SevenNet-0 (machine-learned potential) run on ordered GaP0.8Sb0.2 in No. 8 finished: incompressibility = 68 GPa
DFT-r2SCAN run on Ag5Cu4(10-10) in No. 157, 4.1 Å thin film finished: average nearest-neighbor distance ⟨dNN⟩ = 2.563 Å, film thickness (nucleus to nucleus) = 2.817 Å, minimum interatomic distance = 2.328 Å
DFT-HSE06 run on Ca2AsH in P4/nmm, (100) surface, 6.5 Å film finished: electron affinity = 1.5 eV
DFT-PBEsol run on TaNbMoMn(110) in No. 99, 13.2 Å thin film finished: E_vac − EF = 4.6 eV
DFT-HSE06 run on Cs2PdS2 in Cmc21, (100) surface, 7.4 Å film finished: calculated Eg^dir = 1.631 eV
DFT (LDA) run on In6PSb5 in C2 (remark: doubtful: it includes the strain energy of another functional's geometry) finished: ΔHf = -0.1 eV per atom
DFT-r2SCAN run on Hf4ZrS8Te2, neutral S vacancy (site 2 of 4) in a sheet, 30-atom cell, from the pure elements finished: defect formation enthalpy ΔHf = 4.0 eV
MACE-MPA-0 (machine-learned potential) run on AuCu2Zn in No. 25 finished: ΔHf = -0.1 eV per atom
DFT-PBEsol run on KAuI4O12 in No. 1, tin dopant on an iodine site (Sn_I) (site 3 of 4), doped with 12.5% tin finished: total magnetization of the cell = 1 Bohr magnetons, largest on-site spin moment = 0.190 Bohr magnetons
DFT-r2SCAN run on Fe3PtNi2(100) in No. 51, 5.5 Å thin film finished: electronic DOS in a window of about ±0.2 eV centered on the Fermi energy = 0.747 states/eV per atom, spin polarisation near the Fermi level = -72.53 %, largest on-site spin moment = 3.319 Bohr magnetons
DFT-r2SCAN run on V3FeGaSe8 in R3m, neutral Se vacancy (next to 3 V), 26-atom cell finished: average displacement of first-nearest-neighbor atoms away from the defect site = 0.316 Å, largest atomic shift in the host crystal = 0.448 Å
DFT (LDA) run on ordered Ba2Si0.5Ge0.5O4 in No. 6 finished: calculated band gap = 4.0 eV
DFT-HSE06 run on Ni3Fe(110) in No. 123, 3.5 Å thin film finished: calculated band gap = 0.0 eV
DFT-HSE06 run on Ir7Rh2(11-20) in No. 162, 4.7 Å thin film finished: electronic DOS in a window of about ±0.2 eV centered on the Fermi energy = 0.863 states/eV per atom
DFT-r2SCAN run on InGa4N2As3(11-20) in No. 160, 7.4 Å thin film finished: ionization potential = 5.1 eV
AM05 run on VMnFeCo(110) in No. 216, 4.0 Å thin film (remark: doubtful: it includes the strain energy of another functional's geometry) finished: surface energy σ = 2.9 J m⁻²
DFT-HSE06 run on PtNb2Te6 in No. 12 finished: electronic DOS in a window of about ±0.2 eV centered on the Fermi energy = 0.208 states/eV per atom
DFT-HSE06 run on Sc4PdAg3 in P4/mmm, (110) surface, 7.1 Å film finished: E_vac − EF = 3.5 eV
r2SCAN+D3(BJ) run on ordered Hf0.75Ti0.25Te2 in No. 166, free-standing 2D crystal, 2 ML finished: cleaving energy = 0.3 J m⁻²
r2SCAN+SOC run on CsSnSb in C2/m, neutral Cs vacancy, 36-atom cell finished: electronic DOS in a window of about ±0.4 eV centered on the Fermi energy = 0.202 states/eV per atom
PET-OMat-S (machine-learned potential) run on MgCd5Se4Te2 in No. 156, chlorine dopant on a selenium site (Cl_Se) (site 3 of 4), substituted fraction x = 1/12 finished: substitution energy = 0.0 eV
PET-OMAD-S (machine-learned potential) run on Pd2In in No. 12, neutral palladium vacancy (V_Pd) (next to 5 In and 7 Pd), 36-site supercell, μ_Pd at the Pd-rich limit finished: defect formation enthalpy ΔHf = 1.2 eV
DFT-HSE06 run on Y2V2O7 in No. 12 finished: net magnetic moment μ = 0.2 Bohr magnetons per atom
optPBE-vdW run on K2CaSn2S4 in No. 12 finished: calculated band gap = 1.2 eV
DFT-HSE06 run on Al7P2As5 in No. 8, neutral aluminum vacancy (V_Al) (site 5 of 7), 42-atom cell, μi = μi(pure element) (remark: doubtful: it includes the strain energy of another functional's geometry) finished: defect formation enthalpy ΔHf = 5.8 eV
DFT-r2SCAN run on RaI2Br2 in No. 1 (remark: doubtful: the cell and its end members may not have kept one structure) finished: mixing energy relative to RaI4 and RaBr4 in the P-1 structure = -9.176 meV atom⁻¹
PBEsol+DMFT run on Fe2Pd5(001) in No. 15, 3.5 Å thin film finished: maximum dynamically screened moment of a d shell in the paramagnetic state = 3.045 Bohr magnetons, largest instantaneous d-shell moment m_inst = 3.131 Bohr magnetons
DFT-PBEsol run on TiNiGe half-Heusler(110), 7.9 Å thin film finished: ionization potential = 4.2 eV
DFT-HSE06 run on Sr2YAg2 in No. 127, cadmium dopant on a silver site (Cd_Ag), substituted fraction x = 1/12 finished: electronic DOS in a window of about ±0.4 eV centered on the Fermi energy = 0.710 states/eV per atom
r2SCAN+D3(BJ) run on W4MoS7Se3 in Cm finished: ΔHf = -0.9 eV per atom
r2SCAN-L run on MgZrRh in P4/nmm, (100) surface, 13.0 Å film finished: electronic DOS in a window of about ±0.2 eV centered on the Fermi energy = 0.652 states/eV per atom
DFT-HSE06 run on Fe6In2Sn3Pb in Imm2 (remark: not the ground state) finished: net magnetic moment μ = 1.4 Bohr magnetons per atom